zinc-blende InSb (space group F-43m), wavelength: 270, thickness: 10 / r²SCAN / reflectance at 270 nm: 53 % / −ε1/ε2 at 270 nm: 0.50 / lightness in CIE L*a*b* colour space: 70 / CIE a*: 2 / CIE b*: 5 / CIELAB chroma C*ab: 5